ZrTaW₂C₄ (C2/m) (at 4.5 GPa) was studied in AM05, where its electronic density of states near the Fermi level (within about 0.2 eV) equals 0.240 states/eV per atom.
FeNi₄Zn₃ (P4/mmm) was studied in DFT-PBEsol, where its electronic density of states near the Fermi level (within about 0.2 eV) equals 0.531 states/eV per atom, its spin polarization near EF equals -27.57 % and its max. atomic spin moment ms equals 2.571 Bohr magnetons.